Calculated properties

compound & case & functional & remark & mean optical permittivity \\
\hline
tetragonal (P42/nmc) Hf0.5Zr0.5O2 with Ge on 3.12% of the cation sites and Ti on 3.12% of the cation sites & stress-free, one quasi-random Hf15Zr15GeTiO64 cell & DFT (LDA) & not checked against measurements; the cell is held, and may deform if free & 5.43 \\